DFT results

DFT-HSE06 run on Hf3Pd4 (R-3), Mo substituting for Hf, 1 in 12 finished: mean density of states in a window of roughly ±0.4 eV centred on EF = 0.443 states/eV per atom